crystal	space group	system	theory	remark	calculated band gap [eV]
Ni2YMgSi2	P-3m1, #164	(11-20) surface, 8.1 Å thin film	DFT-LDA	-	0.00
Ta2Te3	P21/m	sheet, 2 layers	r2SCAN+D3(BJ)	-	0.00
Mg3ZnN	Pm-3m	-	DFT-LDA	-	0.00
B5As3Sb2	C2, #5	(100) surface, 15.7 Å thin film	DFT (PBEsol)	-	0.37
Ga3Al3N5P	P1, #1	-	HSE06 hybrid DFT	-	2.99
Pd3Ca2	P4/mbm, #127	(100) surface, 10.5 Å thin film	HISS	-	0.00
FeRhPdZn	F-43m	(110) surface, 8.4 Å film	HISS	-	0.00
Cu3YSr2O6	-	thin film exposing the (101) face, thickness ≈ 11 Å, indices referred to the ordered cell, Au substituted for the outermost Cu	HSE12	-	0.00
Rb3CsOBr2	Immm, #71	-	vdW-DF-C09	-	0.29
GaAlRb2Se3S	P1, #1	-	LAK	-	3.26
GaCuAu4	-	thin film exposing the (010) face, ~11 Å thick ({001} of the parent tetragonal lattice), outermost Au replaced by Pd	HSE06 hybrid DFT	-	0.00
ordered Hf0.5Zr0.5Zn2	-	thin film exposing the (100) face, approximately 8 Å in thickness, {11-20}-oriented in the parent hexagonal frame, mercury in place of the outermost zinc	HSE06 hybrid DFT	-	0.00
AlAu2Zr	Fm-3m, #225	-	HSEsol	-	0.00
W8Ta2Ti	-	thin film exposing the (001) face, slab thickness of about 14 Å, surface indexed in the ordered cell	HSEsol	-	0.00
Cs2ThI6	P-3m1	(10-10) surface, 14.5 Å film	HISS+SOC	-	4.28
BiIrP	P21/c, #14	-	vdW-DF3-opt1	doubtful: the gap is so narrow that the bands may be crossed or inverted	0.06
Ni2Cr	I4/mmm, #139	(001) surface, 10.7 Å thin film	HSE06 hybrid DFT	-	0.00
ScIrAl2	-	(001) film, about 14 Å thick (on the ordered crystal's own axes)	rev-vdW-DF2	-	0.00
Ga2Au2HfBa	P-6m2, #187	(11-20) surface, 6.7 Å thin film	HISS+SOC	-	0.00
MoCoNi2Si5	Imm2	(100) surface, 5.7 Å film	HSE06 hybrid DFT	-	0.00
ZrTi2MoZn2	Cmmm	-	AM05	-	0.00
HfTaNb	I4mm	(100) surface, 8.4 Å film	HSE06 hybrid DFT	-	0.00
ordered OsSi0.25Ge0.75	R3, #146	-	GW (G0W0 from PBEsol)	-	0.68
Co8B3C	C2/m	-	r2SCAN meta-GGA	-	0.00